Computed values

| crystal | symmetry | case | functional | remark | result |
|---|---|---|---|---|---|
| Sn5O6 | P21/c | F substituting for O (site 2 of 3), 1 in 24 | HSE06 | doubtful: the moment doesn't fit the electron count, so bands are partly filled on this k-mesh | calculated widest gap near the Fermi level 1.136 eV; calculated gap between filled and empty levels 0.000 eV; net spin moment of the cell 0.500 μB; largest spin moment on one atom 0.040 μB |
| Ta2WC3 | I4/mmm | (001) surface, 19.8 Å film | HSE03 | doubtful | work function 3.89 eV |
| PtAgF6 | R-3 | neutral Pt-on-Ag antisite, 32-atom cell | SCAN+rVV10 | - | density of states within about 0.4 eV of the Fermi level 0.623 states/eV per atom |
| MgV2O6 (magnesium metavanadate) | C2/m | Sn_V, 1 in 12 | r²SCAN | - | net spin moment of the cell 1.005 μB; largest spin moment on one atom 0.643 μB |
| Cd2Hg2STe3 | R3m | (11-20) surface plane, 11.2 Å film | HSE06 | - | calculated smallest direct gap 1.334 eV |
| Sc4BBr3Cl2 | C2/m | - | r²SCAN | - | density of states within about 0.2 eV of the Fermi level 0.419 states/eV per atom |
| BaSrGa2Al2 | P4mm | H_i×, 24-atom cell | rMS-RPBEl | - | density of states within about 0.4 eV of the Fermi level 0.316 states/eV per atom |
| Zr3InN | Cmcm | - | r²SCAN | - | lattice constant a 3.386 Å; lattice constant b 11.92 Å; lattice constant c 9.183 Å |
| B19 VPt | Pmma | (001) surface, 14.2 Å film | r2SCAN+SOC | - | density of states within about 0.2 eV of the Fermi level 1.105 states/eV per atom |
| sulphotsumoite (Bi3Te2S) | - | Nb_Bi (next to 3 S), 1 in 18 | BEEF-vdW | - | net spin moment of the cell 1.994 μB; largest spin moment on one atom 0.921 μB |
| Cd6ZnSe3Te4 | P1 | neutral Te interstitial, 28-atom cell, from the pure elements | vdW-DF3-opt2 | doubtful: it includes the strain energy of another functional's geometry | defect formation energy 1.83 eV |
| La3Au8In3 | C2/m | V_Au× (6-fold site), 28-atom cell, from the pure elements | HSE06 | doubtful: it includes the strain energy of another functional's geometry | defect formation energy 0.98 eV |
| Ti13Si3 | Pmm2 | - | HSE06 | - | density of states within about 0.4 eV of the Fermi level 0.660 states/eV per atom |
| BaMg2Ga6 | Immm | (100) surface plane, 4.3 Å film | HSE06 | - | density of states within about 0.2 eV of the Fermi level 0.253 states/eV per atom |
| Ta4WTiC6 | P3m1 | - | GGA-PBEsol | - | density of states within about 0.4 eV of the Fermi level 0.311 states/eV per atom |
| D022 NbPd3 | I4/mmm | - | HISS | - | density of states within about 0.4 eV of the Fermi level 0.333 states/eV per atom |
| Mn9SiGe2 | P-3m1 | - | SOGGA11 | - | density of states within about 0.4 eV of the Fermi level 1.425 states/eV per atom; spin polarisation near the Fermi level 41.46 %; largest spin moment on one atom 1.713 μB; energy of mixing from Mn3Ge and Mn3Si in the Pm-3m structure 2.595 meV/atom |
| magnesium metasilicate post-perovskite | - | Br_O (site 2 of 2), 1 in 36 | r²SCAN | - | lattice constant a 2.728 Å; lattice constant b 9.300 Å; lattice constant c 6.757 Å; mean distance from the doped site to its 2 nearest neighbours 2.309 Å; change in volume per atom 5.487 % |
| BaSnO3 | R-3 | (11-20) surface, 11.4 Å film | HSE06 | - | mean distance to the nearest neighbour 2.138 Å; distance between the film's outermost nuclei 10.67 Å; shortest distance between two atoms 1.948 Å |
| Sr2Au3Ga6 | P31m | V_Sr×, 33-atom cell, from the pure elements | OFR2 | doubtful: it includes the strain energy of another functional's geometry | defect formation energy 3.20 eV |
| Sc2AlSi2 | P4/mbm | - | HSEsol | - | density of states within about 0.4 eV of the Fermi level 0.270 states/eV per atom |
| InGa2P3 | Pm | As_P (site 6 of 6), 1 in 12 | HLE17 | - | calculated widest gap near the Fermi level 1.237 eV; calculated gap between filled and empty levels 1.237 eV |
| RbHg2InTe4 | I222 | (010) surface plane, 13.2 Å film | r²SCAN | - | surface energy 0.11 J/m2 |
| Ag15In4Bi | P4/mmm | neutral In vacancy (site 1 of 2), 40-atom cell | r2SCAN+SOC | - | density of states within about 0.4 eV of the Fermi level 0.296 states/eV per atom |